[r²SCAN] BaPtO2 [#63] (remark: elastically unstable): density = 8.28 g/cm³
[r2SCAN+rVV10] BaAg2SnSe4 [Ama2]: mean Bader charge (Ag) = 0.28 e, mean Bader charge (Ba) = 1.50 e, mean Bader charge (Sn) = 1.27 e, mean Bader charge (Se) = -0.83 e
[r²SCAN] Sr2LaPt4Sn3 [P-4m2]: plasma frequency = 3.26 eV, rms Fermi velocity = 4.78 ×10⁵ m/s, resistivity times mean free path = 23.4 ×10⁻¹⁶ Ω m², lowest plasma frequency = 2.26 eV, highest plasma frequency = 3.65 eV, resistivity times mean free path along best axis = 18.9 ×10⁻¹⁶ Ω m²
[r²SCAN] Pd3Au2Zn2 [R-3m]: plasma frequency = 5.35 eV, rms Fermi velocity = 7.88 ×10⁵ m/s, resistivity times mean free path = 15.1 ×10⁻¹⁶ Ω m², lowest plasma frequency = 5.29 eV, highest plasma frequency = 5.48 eV, resistivity times mean free path along best axis = 14.5 ×10⁻¹⁶ Ω m²